{"formula": "antifluorite Li2S", "xc": "r2SCANh", "calculated Eg [eV]": 4.4}
{"formula": "tetragonal TiPdSb", "sg": "P4/nmm, tetragonal", "xc": "DFT-PBE", "calculated Eg [eV]": 0.0}
{"formula": "rhombohedral ordered ZrI0.5Br1.5", "sg": "R3, rhombohedral", "xc": "hybrid DFT (HSE06)", "calculated Eg [eV]": 0.8}
{"formula": "orthorhombic LiP", "sg": "Pna2_1, orthorhombic", "xc": "DFT (r2SCAN)", "calculated Eg [eV]": 1.4}
{"formula": "trigonal K3Au3Bi2", "sg": "P-3m1, trigonal", "xc": "hybrid DFT (HSE06)", "calculated Eg [eV]": 1.8}
{"formula": "rhombohedral Fe3ZrF13", "sg": "R-3m, rhombohedral", "xc": "DFT (r2SCAN)", "calculated Eg [eV]": 2.5}
{"formula": "triclinic CaAuF7", "sg": "P-1, triclinic", "xc": "hybrid DFT (HSE06)", "calculated Eg [eV]": 4.0}
{"formula": "RbCuBr4", "sg": "C2/c", "xc": "hybrid DFT (HSE06)", "calculated Eg [eV]": 1.3}
{"formula": "enargite (Cu3AsS4)", "observed": "band gap = 1.3 eV (enargite)", "xc": "DFT (r2SCAN)", "calculated Eg [eV]": 0.1}
{"formula": "tetragonal NaSbSe2", "sg": "P4_12_12, tetragonal", "observed": "NaSbSe2 (Fm-3m): band gap = 1.3 eV (298 K, approximate)", "xc": "r2SCAN+rVV10", "calculated Eg [eV]": 1.0}
{"formula": "tetragonal CsHgF", "sg": "P4/nmm, tetragonal", "xc": "hybrid DFT (HSE06)", "calculated Eg [eV]": 1.3}
{"formula": "orthorhombic Rb2KWO3F3", "sg": "Fmm2, orthorhombic", "xc": "hybrid DFT (HSE06)", "calculated Eg [eV]": 4.9}